DFT results

Compound	Symmetry	Case	Method	Remark	Result	experiment
AgGaSeS	Pmm2	periodic 3/3 multilayer	HSE06 hybrid DFT	-	density 5.134 g/cc; average nearest-neighbor distance ⟨d_NN⟩ 2.422 Å; a 3.844 Å; length of lattice vector b 3.885 Å; unit cell dimension c 18.75 Å; Se–neighbour distance averaged over the 4 closest atoms 2.537 Å	-
Mg3ZnSeSTe2	Pmm2	periodic 1/1 multilayer	DFT (PBEsol)	-	formation energy -0.91 eV per atom	-
TiNi2Si2	I4/mmm	-	r2SCAN meta-GGA	-	formation energy -0.65 eV per atom	-
Hf4Cr2ZnCd	Pmmm	periodic 2/2 multilayer	DFT (PBEsol)	-	formation energy -0.01 eV per atom	-
ZrTa3Al2	Fmm2	-	DFT (PBEsol)	-	electronic DOS in a window of about ±0.4 eV centered on the Fermi energy 0.542 states/eV per atom	-
Mo2CoNi	Pmm2	-	DFT (PBEsol)	-	formation energy -0.03 eV per atom	-
Pd2AgSn	Fm-3m	-	DFT (PBEsol)	-	formation energy -0.41 eV per atom	-
Rh10SnPb	Cmmm	periodic 2/2 multilayer	r2SCAN meta-GGA	-	electronic DOS in a window of about ±0.4 eV centered on the Fermi energy 1.183 states/eV per atom	-
CsGdSe2	R-3m	-	TASK	-	largest atomic spin magnetic moment 6.773 Bohr magnetons	-
YLuCr2O8	I-4m2	periodic 1/1 multilayer	DFT (PBEsol)	-	electronic DOS in a window of about ±0.4 eV centered on the Fermi energy 0.414 states/eV per atom; spin polarization ratio near the Fermi energy 92.81 %; largest atomic spin magnetic moment 0.906 Bohr magnetons	-
HfAuGeSi	P4/nmm	-	DFT (PBEsol)	-	formation energy -0.42 eV per atom	-
Zr8Rh2CuAg	Pmmm	periodic 1/1 multilayer	PET-OMAD-S (machine-learned potential)	-	bulk modulus 122 GPa	-
V6PdPt	P-4m2	periodic 2/2 multilayer	HSE12	-	electronic DOS in a window of about ±0.4 eV centered on the Fermi energy 0.694 states/eV per atom	-
Li2YAg	F-43m	-	RPA@r²SCAN	-	formation energy 0.00 eV per atom	-
MgAlGaSe4	P222	periodic 1/1 multilayer	WC	doubtful	m_h* (harmonic average over directions) 1.199 m0	-
BSiGeAs	I2_12_12_1	periodic 1/1 multilayer	HSE06 hybrid DFT	-	atomic volume 16.9 Å^3/atom	-
InGa2P2Sb	Imm2	-	PET-MAD-S 1.6 (machine-learned potential)	-	bulk modulus 62 GPa	-
Ta4W2TiAl	P4/mmm	periodic 1/1 multilayer	PET-OMat-S (machine-learned potential)	-	atomic volume 17.2 Å^3/atom	-
LaCuAuGaGe	Imm2	periodic 1/1 multilayer	DFT-LDA	-	electronic DOS in a window of about ±0.4 eV centered on the Fermi energy 0.385 states/eV per atom	-
Hf2Fe2Ir2AlGa	P-4m2	periodic 1/1 multilayer	vdW-DF-cx	-	electronic DOS in a window of about ±0.4 eV centered on the Fermi energy 0.304 states/eV per atom	-
Cu6SiGe	Pmm2	1 + 1 superlattice	PET-MAD-S 1.6 (machine-learned potential)	-	bulk modulus 133 GPa	-
ordered YSn0.5Ge0.5	Amm2	periodic 1/1 multilayer	r²SCAN-L	doubtful: it includes the strain energy of another functional's geometry	formation energy -0.82 eV per atom	-
AgPO2	Pm	-	MACE-MPA-0+D3(BJ) (machine-learned potential)	doubtful: it relaxed to a cell whose proportions differ from the given one's by over 8%	highest zone-center phonon frequency of the computed cell 1003 cm^-1	-
MoPt2-type WPt2	-	-	r2SCAN meta-GGA	-	electronic DOS in a window of about ±0.4 eV centered on the Fermi energy 0.502 states/eV per atom	-
Nb2CoIrSi2	P-4m2	periodic 2/2 multilayer	evGW@r²SCAN	-	theoretical E_gap 0.62 eV	-
TlSnBi	P3m1	-	r2SCAN meta-GGA	-	electronic DOS in a window of about ±0.4 eV centered on the Fermi energy 0.483 states/eV per atom	-
GaAlSeS	-	sheet	HISS	-	theoretical E_g^dir 3.901 eV	-
LiCu2Pd2In	P-4m2	periodic 2/2 multilayer	r2SCAN meta-GGA	-	atomic volume 15.6 Å^3/atom	-
ordered Ta1.5Nb1.5Pt	R32	periodic 1/1 multilayer	PET-MAD-S 1.6 (machine-learned potential)	-	Θ_D (elastic) 223.9 K	-
ZrSe	Cmcm	-	r²SCAN-L	doubtful: it includes the strain energy of another functional's geometry	formation energy -1.35 eV per atom	-
TiCl2I2	Cmmm	-	HSE06+D3	-	density 3.936 g/cc; average nearest-neighbor distance ⟨d_NN⟩ 2.457 Å; a 8.336 Å; length of lattice vector b 9.674 Å; unit cell dimension c 3.898 Å; mean nearest-neighbour (NN) separation for chlorine 2.237 Å	-
alpha-cristobalite SiO2	P41212	-	HSE06+BSE	-	binding energy E_bind of the lowest momentum-direct exciton 1.376 eV; refractive index at λ = 589 nm from the Bethe–Salpeter equation 1.564	refractive index = 1.48 (low (α) cristobalite, at 589 nm, mean index); SiO2 (α-quartz, P3121): exciton binding energy = 0.6 eV (single crystal, approximate, absorption edge minus first exciton peak)